Simulation summary

1. Pd3Ag2CuSn2 [Pmm2]: PBEsol volume 16.1 Å³/atom
2. niobium tantalum carbide (Nb2Ta3C5) [C2/m]: PET-MAD-S 1.6 (machine-learned potential) (remark: without LO-TO splitting) top optical phonon 592 cm-1